Computed values

Within r2SCAN, YMg5Au2 [Immm] (remark: metallic, and in good metals electrons carry most of the heat) is found to have a bulk over shear modulus of 2.58, a longitudinal sound speed of 3.99 km/s, a transverse sound speed of 2.02 km/s, a mean sound speed of 2.26 km/s, a Debye temperature of 241 K and a minimum lattice thermal conductivity of 0.57 W/(m K).